| formula | space group | system | method | remark | result |
|---|---|---|---|---|---|
| rhombohedral IrSrGe2 | R-3m | biaxially strained by +0.75% in the (0001) plane | LDA | - | density of states within about 0.2 eV of the Fermi level 0.591 states/eV per atom; mean Fermi velocity 4.157 10⁵ m/s; energy relative to the unstrained cell 1.533 meV/atom; mean in-plane stress, positive in tension 1.759 GPa |
| tetragonal V2TaMoGe2 | P4mm | - | r²SCAN | - | resistivity times mean free path, ρλ (along c) 14.85 10⁻¹⁶ Ω m² |
| trigonal RuLiF6 | P312 | - | r2SCAN-L | doubtful | hole mass (harmonic mean over directions) 4.988 m_e |
| FeSi-type AlPd | - | - | SevenNet-l3i5 (machine-learned potential) | - | volume 14.8 Å³ per atom |
| rhombohedral cadmium hafnate | R-3 | biaxially strained by +2.4% in the (10-10) plane | HSE | - | volume 13.5 Å³ per atom |
| cubic RhScLiSb | F-43m | - | LDA+SOC | - | hole mass (harmonic mean over directions) 0.374 m_e |
| trigonal Ni3Ti2ZrSi3 | P3m1 | biaxially strained by +3% in the (0001) plane, cell otherwise fixed | LC-ωPBE | - | theoretical smallest direct gap 5.618 eV |
| orthorhombic Ag2CsCl3 | Immm | constrained to the RbAg2Cl3 lattice | GAM | without LO-TO splitting | highest zone-center phonon 197 cm⁻¹ |